[HSE06, on the structure from r²SCAN+U+rVV10] HfCoLa2O6 (P21/c): high-frequency dielectric constant = 4.38
[DFT (r2SCAN)] Hf3SnO8 (Cmmm): high-frequency dielectric constant = 4.28, lowest optical phonon frequency at Γ = 89 1/cm, highest Γ-point phonon frequency including LO–TO splitting = 792 1/cm
[hybrid DFT (HSE06)] ZnSiN2 (Pmc21): high-frequency dielectric constant = 4.62, lowest optical phonon frequency at Γ = 133 1/cm, highest Γ-point phonon frequency including LO–TO splitting = 1036 1/cm
[r²SCAN+U] Tl4WO5 (I4): high-frequency dielectric constant = 6.95, lowest optical phonon frequency at Γ = 40 1/cm, highest Γ-point phonon frequency including LO–TO splitting = 763 1/cm
[DFT (r2SCAN)] Sc2TiO5 (Cmc21): high-frequency dielectric constant = 4.39, lowest optical phonon frequency at Γ = 114 1/cm, highest Γ-point phonon frequency including LO–TO splitting = 858 1/cm
[PBE0] AlY5Si6O21 (C2): high-frequency dielectric constant = 2.96, lowest optical phonon frequency at Γ = 73 1/cm, highest Γ-point phonon frequency including LO–TO splitting = 1136 1/cm
[DFT (r2SCAN)] Hf2La2O7 pyrochlore: high-frequency dielectric constant = 4.30, lowest optical phonon frequency at Γ = 52 1/cm, highest Γ-point phonon frequency including LO–TO splitting = 758 1/cm
[DFT (r2SCAN)] Hf2Y2O7 pyrochlore: high-frequency dielectric constant = 4.20, lowest optical phonon frequency at Γ = 47 1/cm, highest Γ-point phonon frequency including LO–TO splitting = 811 1/cm
[hybrid DFT (HSE06)] ZnHfTa2O8 (C2/c): high-frequency dielectric constant = 4.34, lowest optical phonon frequency at Γ = 66 1/cm, highest Γ-point phonon frequency including LO–TO splitting = 860 1/cm
[DFT (r2SCAN)] NaSbTe2 (Fd-3m): high-frequency dielectric constant = 13.98
[DFT (r2SCAN)] Ba3Si2O7 (P21/c): high-frequency dielectric constant = 2.89, lowest optical phonon frequency at Γ = 54 1/cm, highest Γ-point phonon frequency including LO–TO splitting = 1007 1/cm
[hybrid DFT (HSE06)] GaGdO3 (Pnma): high-frequency dielectric constant = 4.17, lowest optical phonon frequency at Γ = 89 1/cm, highest Γ-point phonon frequency including LO–TO splitting = 685 1/cm
[hybrid DFT (HSE06)] CaLa2ZrO6 (P21/c): high-frequency dielectric constant = 4.03, lowest optical phonon frequency at Γ = 73 1/cm, highest Γ-point phonon frequency including LO–TO splitting = 667 1/cm
[DFT (r2SCAN)] Ti7CeO16 (Cm): high-frequency dielectric constant = 5.84, lowest optical phonon frequency at Γ = 51 1/cm, highest Γ-point phonon frequency including LO–TO splitting = 1030 1/cm
[DFT (r2SCAN)] TiGa5Sc3ZnO15 (C2/m): high-frequency dielectric constant = 4.04, lowest optical phonon frequency at Γ = 36 1/cm, highest Γ-point phonon frequency including LO–TO splitting = 858 1/cm
[DFT (r2SCAN)] ilmenite-type NbNaO3 (R-3): high-frequency dielectric constant = 3.74, lowest optical phonon frequency at Γ = 166 1/cm, highest Γ-point phonon frequency including LO–TO splitting = 812 1/cm